Computed values

- third transition state in the aqueous cleavage of the In-O bond of In(OH)2(H2O)-OGa(OH)2(H2O) (a cluster model of an oxide of In, Ga, Zn or Sn, such as IGZO or ITO) by H3PO4, 3 further explicit waters, etchant at 1 mol/L, a path on which the metal first binds the new group; at this point: In-O breaks: ωB97M-V/SMD//B3LYP-D4 central In atomic charge (IAO) 1.63 e, IAO charge on the leaving O -0.86 e